Computed values

Crystal  Symmetry  System  Method  Remark  Result
strontium zinc antimonide (SrZnSb2)  Pnma  -  r2SCAN with spin–orbit coupling  The undoped crystal's own electrons and holes change the coefficient by 10 μV/K or more up to 10²⁰ per cm³ at 300 K, up to 10²⁰ at 600 K and up to 10²¹ at 900 K, and the second set's often at heavier doping and lower temperature too. Those values, of which some even have their sign reversed, hang on the overlap, and on giving electrons and holes the same relaxation time. r2SCAN can close a real gap  Seebeck tensor component S_aa at 300 K without doping -27 μV K⁻¹; Seebeck tensor component S_aa at 600 K without doping -40 μV K⁻¹; Seebeck tensor component S_aa at 900 K without doping -38 μV K⁻¹; intrinsic b-axis thermopower at 300 K 75 μV K⁻¹; intrinsic b-axis thermopower at 600 K -21 μV K⁻¹; intrinsic b-axis thermopower at 900 K -64 μV K⁻¹
Ti-Nb-Co compound Ti3Nb2Co2  C2/m  -  r2SCAN with spin–orbit coupling  -  m_L(Nb) with the spin axis along [0.57 0 1] -0.004 Bohr magnetons; m_L(Co) with the spin axis along [0.57 0 1] 0.025 Bohr magnetons; orbital magnetic moment of niobium with spins along [3 0 −2] 0.000 Bohr magnetons; orbital magnetic moment of cobalt with spins along [3 0 −2] 0.020 Bohr magnetons
manganese chromium sulfide (Mn4CrS8)  R-3m  -  r2SCAN with spin–orbit coupling  -  magnetocrystalline anisotropy energy per unit volume -0.030 MJ/m³; magnetic anisotropy ΔE -0.0089 meV per magnetic atom
LiBaP  P63/mmc  -  r2SCAN with spin–orbit coupling  -  equilibrium electron-hole pair density of the undoped crystal at 600 K 2.2e+14 cm^-3
rubidium copper sulfide (RbCu3S2)  C2/m  -  r²SCAN  -  effective mass of the hole polaron 1.8 m0
Cd2OS  I-42d  hole carriers  HSE06 with spin–orbit coupling  -  thermopower at 600 K for a doping level of 1e+18 cm⁻³ 674 μV K⁻¹; thermopower at 600 K for a doping level of 1e+19 cm⁻³ 477 μV K⁻¹; thermopower at 600 K for a doping level of 1e+20 cm⁻³ 289 μV K⁻¹; thermopower at 600 K for a doping level of 1e+21 cm⁻³ 147 μV K⁻¹
Sc-Ir-Au-Ga compound Sc2IrAuGa4  Amm2  193Ir Mössbauer resonance  r²SCAN  -  nuclear quadrupole splitting of Ir 1.87 mm/s; principal component of the electric field gradient at the iridium site 12.1 ×10²¹ V/m²; electric field gradient asymmetry η at the iridium nucleus 0.06
La-Ag-Au compound La3Ag3Au  Imm2  197Au Mössbauer resonance  r²SCAN  -  nuclear quadrupole splitting of Au 2.93 mm/s; principal component of the electric field gradient at the gold site 27.6 ×10²¹ V/m²; electric field gradient asymmetry η at the gold nucleus 0.13
Ca-La-Ru compound Ca2LaRu  Pnma  99Ru Mössbauer resonance  r²SCAN  -  Ru Mössbauer quadrupole coupling constant e²qQ 0.58 mm/s; principal component of the electric field gradient at the ruthenium site 7.49 ×10²¹ V/m²; electric field gradient asymmetry η at the ruthenium nucleus 0.81
Tl2HgGeSe4  I-42m  -  r2SCAN+rVV10  -  electric field gradient asymmetry η at the thallium nucleus 0.26; principal component of the electric field gradient at the mercury site -12.7 ×10²¹ V/m²; electric field gradient asymmetry η at the mercury nucleus 0.00; Hg quadrupolar coupling constant C_Q (absolute value) 119 MHz; highest Hg NQR frequency 59.6 MHz
La-Ir compound La3Ir2  R-3c  -  r²SCAN  -  principal component of the electric field gradient at the iridium site -11.2 ×10²¹ V/m²; electric field gradient asymmetry η at the iridium nucleus 0.00
V-Mn compound V5Mn  C2/m  -  r2SCAN with spin–orbit coupling  -  orbital magnetic moment of manganese with spins along [1 0 −3] 0.007 Bohr magnetons; orbital moment μ_L of Mn for b-axis magnetisation 0.008 Bohr magnetons
Ge2Sb2Se5  P-3m1  hole carriers  HSE06 with spin–orbit coupling  -  largest ratio of power factor to scattering time at 300 K 20 ×10¹⁰ W/(m K² s); largest ratio of power factor to scattering time at 600 K 56 ×10¹⁰ W/(m K² s); largest ratio of power factor to scattering time at 900 K 83 ×10¹⁰ W/(m K² s)
Cr-Mn-Fe-Al compound Cr2MnFeAl2  P4mm  -  r2SCAN with spin–orbit coupling  -  magnetocrystalline anisotropy energy per unit volume 0.29 MJ/m³; magnetic anisotropy ΔE 0.038 meV per magnetic atom
Ta-Cu-Au compound Ta2CuAu  Pmm2  -  r²SCAN  -  principal component of the electric field gradient at the gold site 9.38 ×10²¹ V/m²; electric field gradient asymmetry η at the gold nucleus 0.29
SiGe with a Ca0.8Al0.2O1.1 overlayer  -  -  r²SCAN  a learned potential made the glass; this method failed its lab check  gate dielectric density 2.882 g/cc; high-frequency dielectric constant of the insulator 3.099
V-Ir compound VIr  Cmmm  -  r²SCAN  -  principal component of the electric field gradient at the iridium site 7.16 ×10²¹ V/m²; electric field gradient asymmetry η at the iridium nucleus 0.77; Ir quadrupolar coupling constant C_Q (absolute value) 141 MHz; highest Ir NQR frequency 77.3 MHz
Li2PbGeS4  I-42m  -  r²SCAN  -  effective mass of the hole polaron 1.7 m0
erbium iridium germanide (ErIrGe2)  Immm  -  r²SCAN  -  principal component of the electric field gradient at the iridium site -14.9 ×10²¹ V/m²; electric field gradient asymmetry η at the iridium nucleus 0.70; Ir quadrupolar coupling constant C_Q (absolute value) 293 MHz; highest Ir NQR frequency 158 MHz
IGZO  R3m  Re dopant on a Zn site (ReZn), under the most favorable growth conditions for the defect  r2SCAN with HSE06 band edges  -  formation energy (E_F = E_g/2) -1.02 eV
GaTe on Bi2Te3  -  -  r2SCAN+rVV10 with HSE06 band edges  -  band offset CBM(GaTe) − CBM(Bi2Te3) 1.561 eV
barium iridium oxide (Ba3IrO7)  P4/mbm  193Ir Mössbauer resonance  r²SCAN  -  nuclear quadrupole splitting of Ir 3.15 mm/s; principal component of the electric field gradient at the iridium site 20.3 ×10²¹ V/m²; electric field gradient asymmetry η at the iridium nucleus 0.18
La2PtZn3Ge4  P-4m2  -  r²SCAN  -  electric field gradient asymmetry η at the lanthanum nucleus 0.19; principal component of the electric field gradient at the platinum site -8.24 ×10²¹ V/m²; electric field gradient asymmetry η at the platinum nucleus 0.00
Y-Fe-In compound Y2FeIn  P4/mmm  -  r2SCAN with spin–orbit coupling  -  magnetocrystalline anisotropy energy per unit volume -1.30 MJ/m³; magnetic anisotropy ΔE -0.78 meV per magnetic atom
zinc telluride  P6422  hole carriers  r2SCAN with spin–orbit coupling  The undoped crystal's own electrons and holes change the coefficient by 10 μV/K or more up to 10¹⁸ per cm³ at 900 K, and the second set's often at heavier doping and lower temperature too. Those values hang on the gap, and on giving electrons and holes the same relaxation time. r2SCAN usually makes a gap too narrow. HSE06 gives these bands a gap of 1.28 eV  thermopower at 600 K for a doping level of 1e+21 cm⁻³ 40 μV K⁻¹
sodium cobalt(II) phosphate  P21/c  calculated at 300 K  r2SCAN+U  -  lattice thermal conductivity κ_L 2.4 W/m·K; isotopically pure lattice thermal conductivity 2.4 W/m·K; phonon thermal conductivity κ_ph in grains of size 100 nm 1.9 W/m·K; lattice thermal diffusivity 1.2 mm²/s; anharmonic linewidth/frequency (heat-capacity-weighted, %) 3.0
Hf-Au-Zn compound HfAuZn2  P4/mmm  197Au Mössbauer resonance  r²SCAN  -  nuclear quadrupole splitting of Au 0.80 mm/s; principal component of the electric field gradient at the gold site 7.52 ×10²¹ V/m²; electric field gradient asymmetry η at the gold nucleus 0.00
lithium cerium cobalt hydride (Li2CeCoH8)  P-3m1  -  HSE06  -  computed E_g 2.6 eV
Ca-Ag-Au compound Ca3Ag2Au  Cmmm  -  r²SCAN  -  principal component of the electric field gradient at the gold site 2.37 ×10²¹ V/m²; electric field gradient asymmetry η at the gold nucleus 0.85; Au quadrupolar coupling constant C_Q (absolute value) 31.4 MHz; highest Au NQR frequency 17.5 MHz
ordered ferroelectric hafnium zirconate  -  interstitial Co diffusion, triply positive  r²SCAN  only the highest hops were relaxed with spin polarisation; At the saddle of hop 2, ⟨S²⟩ is above 1, so a quintet or higher spin is mixed in too; At the saddle of hop 2 the triplet is lower still, by 0.17 eV, so the defect may change its spin there; Yamaguchi's spin projection, with the triplet's ⟨S²⟩ of 2.10, would put the pure singlet at the saddle of hop 2 at roughly 3.5 eV; At the saddle of hop 3, ⟨S²⟩ is above 1, so a quintet or higher spin is mixed in too; At the saddle of hop 3 the triplet is lower still, by 0.09 eV, so the defect may change its spin there; Yamaguchi's spin projection, with the triplet's ⟨S²⟩ of 2.11, would put the pure singlet at the saddle of hop 3 at roughly 3.4 eV; At the saddle of hop 1, ⟨S²⟩ is above 1, so a quintet or higher spin is mixed in too; At the saddle of hop 1 the triplet is lower still, by 0.07 eV, so the defect may change its spin there; If the spin changes on the way, to 2 unpaired electrons, the barrier in r2SCAN in the smaller cell could be as low as 3.18 eV; If the spin changes on the way, to 4 unpaired electrons, the barrier in r2SCAN could be as low as 2.86 eV  migration barrier at least along [1 0 0] 3.32 eV
yttrium molybdenum oxide (Y6MoO12)  R-3  Mo interstitial (Mo_i), under the most favorable growth conditions for the defect  r2SCAN with HSE06 band edges  further charges may be stable  formation energy (E_F = E_g/2) -1.06 eV
hafnium manganese aluminum germanide (Hf3MnAl3Ge2)  P-62m  -  r²SCAN  The state that began with all its spins parallel has lost its moments, and lies 2.8 meV per spin above this order in r2SCAN, which is far less than parallel spins do in the model. So its spins don't follow the model, and none of these values can be relied on  critical temperature for antiferromagnetic order 73 K; magnetic transition temperature from mean-field theory (MFT) 171 K; magnon bandwidth W 195 meV; maximum spin wave speed c_max 100 km/s